Simulation summary

ZnPbF6 [R-3, #148] | HISS+SOC | calculated direct gap Eg,dir: 4.987 eV
CsMo3S3(0001) slab [P63/m, #176], 4.4 Å slab | hybrid DFT (HSE06) | calculated direct gap Eg,dir: 0.800 eV
Rb3OI(11-20) slab [P63/mmc, #194], 15.4 Å slab | hybrid DFT (HSE06) | calculated direct gap Eg,dir: 1.575 eV
Sn4OF6(001) slab [P212121, #19], 8.0 Å slab | HISS+SOC | calculated direct gap Eg,dir: 5.099 eV